Calculated properties

2H-silicon carbide(11-20), 9.2 Å film, hydrogen-capped; HSE06@PBE; calculated smallest direct gap: 3.819 eV; vs experiment: bulk SiC (cubic, F-43m): smallest direct gap = 6.0 eV (300 K)